Calculated properties

| Crystal | Symmetry | Case | Method | Result |
|---|---|---|---|---|
| β-Ga2O3 | C2/m | Be on Ga's site next to Ge on Ga's site, charge +1, spin 1/2, on the Ga site with 4 O at a mean 1.84 Å and the Ga site with 4 O at a mean 1.84 Å, about C1 symmetry, nucleus: Ga with 6 O at 1.94 to 2.09 Å, 4.17 Å from the atom with the most spin | r2SCAN on HSE06 geometries | quadrupole coupling eQVzz/h of ⁶⁹Ga 8.95 MHz; net spin on the atom (in its Voronoi cell) 0.000 electrons |
| wurtzite GaN | P63mc | Cd on Ga's site next to Ge on Ga's site, charge +1, spin 1/2, about C1 symmetry, nucleus: Ga with 4 N at 1.93 to 1.97 Å, 5.16 Å from the atom with the most spin | PBEsol on HSE06 geometries | quadrupole coupling eQVzz/h of ⁶⁹Ga 4.37 MHz; net spin on the atom (in its Voronoi cell) 0.003 electrons |
| wurtzite AlN | - | Y_Al-Ga_Al complex, charge +1, spin 1/2, about C1 symmetry, nucleus: Ga with 4 N at 1.90 to 1.97 Å, part of the defect, 1.97 Å from the atom with the most spin | DD-PBE0 on HSE06 geometries | quadrupole coupling eQVzz/h of ⁶⁹Ga 27.0 MHz; net spin on the atom (in its Voronoi cell) -0.007 electrons |
| quartz (SiO2) | P3_221 | Sn_Si-Ga_Si complex, charge 0, spin 1/2, about C1 symmetry, nucleus: Ga with 4 O at 1.75 to 1.98 Å, part of the defect, 1.98 Å from the atom with the most spin | PBEsol on HSE06 geometries | quadrupole coupling eQVzz/h of ⁶⁹Ga 55.8 MHz; net spin on the atom (in its Voronoi cell) -0.009 electrons |
| InGaZnO4 | P2/m | vanadium (V, which isn't a vacancy) on Ga's site, Ga and Zn ordered in rows, charge 0, spin 1, about Cs symmetry, nucleus: Ga with 5 O at 1.87 to 2.17 Å, 3.32 Å from the atom with the most spin, mean of 2 alike | DFT-HSE06 | quadrupole coupling eQVzz/h of ⁶⁹Ga 10.3 MHz; field-gradient asymmetry η 0.18; net spin on the atom (in its Voronoi cell) 0.001 electrons; net s spin on the atom (in its PAW sphere) 0.001 electrons |
| wurtzite ZnO | P6_3mc | N_O-Ga_Zn complex, charge +1, spin 1/2, about Cs symmetry, nucleus: Ga with 3 O at 1.87 to 1.88 Å and 1 N at 1.89 Å, part of the defect, 1.89 Å from the atom with the most spin | r2SCAN on HSE06 geometries | quadrupole coupling eQVzz/h of ⁶⁹Ga -18.1 MHz; net spin on the atom (in its Voronoi cell) -0.003 electrons |